DFT results

| compound | symmetry | case | functional | remark | orbital magnetoresistance with the field perpendicular to the current (three-axis average, field × mean free path = 100 T nm) [%] | orbital magnetoresistance with the field perpendicular to the current (three-axis average, field × mean free path = 1000 T nm) [%] | longitudinal orbital MR (three-axis average, field × mean free path = 100 T nm) [%] | longitudinal orbital MR (three-axis average, field × mean free path = 1000 T nm) [%] |
|---|---|---|---|---|---|---|---|---|
| MnP-type NiSi | Pnma | r2SCAN structure, axes b < a < c | r²SCAN + Boltzmann transport with a constant mean free path | not checked against measurements | 1.1 | 26 | 0.35 | 8.4 |
| Au2Pb | Fd-3m | r2SCAN structure | PBEsol + Boltzmann transport with a constant mean free path | not checked against measurements | 9.4 | 260 | 2.9 | 21 |
| Li3Tl | Fm-3m | crystal structure from r2SCAN | r²SCAN + Boltzmann transport with a constant mean free path | not checked against measurements | 0.46 | 18 | 0.31 | 9.9 |
| BaBi3 | Pm-3m | r2SCAN structure | HSE06 + Boltzmann transport with a constant mean free path | not checked against measurements; without dispersion, so weakly bound layers or chains may lie too far apart; the lattice has imaginary phonons at 295 K in one or more functionals | 2.0 | 45 | 0.86 | 15 |
| MnP-type PtGe | - | DFT-r2SCAN optimised structure, b0 < a0 < c0 | r²SCAN+SOC + Boltzmann transport with a constant mean free path | not checked against measurements | 1.4 | 40 | 0.38 | 8.2 |
| La5Ru3Al2 | I2_13 | crystal structure from r2SCAN | HSE06 + Boltzmann transport with a constant mean free path | not checked against measurements | 2.7 | 78 | 1.5 | 27 |
| SrAg5 | P6/mmm | crystal structure from r2SCAN | r²SCAN+SOC + Boltzmann transport with a constant mean free path | not checked against measurements | 3.7 | 65 | 1.9 | 26 |
| Sr2Cu2O5 | Pbam | geometry optimized at the r²SCAN level, axis convention c < a < b | LAK + Boltzmann transport with a constant mean free path | not checked against measurements; it has a gap, or nearly one, in some functional, so may be no metal | 1.5 | 65 | 0.41 | 8.9 |
| PdHg | P213 | r2SCAN structure | r²SCAN + Boltzmann transport with a constant mean free path | not checked against measurements | 2.5 | 62 | 1.8 | 39 |
| CsCl-type HfRh | - | crystal structure from r2SCAN | r²SCAN + Boltzmann transport with a constant mean free path | not checked against measurements; the lattice has imaginary phonons at 295 K in one or more functionals | 0.72 | 21 | 0.39 | 10 |
| Lu2AlSi2 | Immm | structure optimized with r2SCAN, axes chosen so that c > b > a | PBEsol + Boltzmann transport with a constant mean free path | not checked against measurements | 1.3 | 37 | 0.56 | 13 |
| NbBe3 | R-3m | crystal structure from r2SCAN | LAK + Boltzmann transport with a constant mean free path | not checked against measurements | 1.8 | 59 | 1.1 | 27 |
| YNiIn | P-62m | r2SCAN structure | LAK + Boltzmann transport with a constant mean free path | not checked against measurements | 2.4 | 48 | 1.2 | 19 |
| CsCl-type LuAu | - | crystal structure from r2SCAN | r²SCAN + Boltzmann transport with a constant mean free path | not checked against measurements | 0.84 | 22 | 0.26 | 6.4 |
| BaSn3 | P6_3/mmc | crystal structure from r2SCAN | HSE06 + Boltzmann transport with a constant mean free path | not checked against measurements | 3.1 | 59 | 1.5 | 23 |
| HfBe2 | P6/mmm | crystal structure from r2SCAN | HSE06 + Boltzmann transport with a constant mean free path | not checked against measurements; the lattice has imaginary phonons at 295 K in one or more functionals | 0.15 | 7.8 | 0.055 | 2.2 |
| LaFe4P12 | Im-3 | crystal structure from r2SCAN | r²SCAN + Boltzmann transport with a constant mean free path | not checked against measurements | 0.82 | 29 | 0.50 | 13 |
| La3In4Ge | I4/mcm | crystal structure from r2SCAN | PBEsol + Boltzmann transport with a constant mean free path | not checked against measurements | 5.9 | 100 | 3.6 | 40 |
| LiMgPdSn | F-43m | crystal structure from r2SCAN | r²SCAN + Boltzmann transport with a constant mean free path | not checked against measurements | 0.61 | 21 | 0.51 | 17 |
| ScCuGe | P-62m | r2SCAN structure | HSE06 + Boltzmann transport with a constant mean free path | not checked against measurements | 1.1 | 70 | 0.32 | 10 |
| HfNi4As2 | P4_2/mnm | crystal structure from r2SCAN | LAK + Boltzmann transport with a constant mean free path | not checked against measurements | 1.8 | 42 | 0.84 | 15 |
| TiAs | P6_3/mmc | crystal structure from r2SCAN | PBEsol + Boltzmann transport with a constant mean free path | not checked against measurements | 3.0 | 66 | 1.7 | 22 |
| SrPtSi | P2_13 | crystal structure from r2SCAN | HSE06 + Boltzmann transport with a constant mean free path | not checked against measurements | 1.1 | 45 | 0.67 | 12 |
| Mo6SbS8 | R-3 | crystal structure from r2SCAN | PBEsol + Boltzmann transport with a constant mean free path | not checked against measurements | 1.8 | 45 | 1.0 | 24 |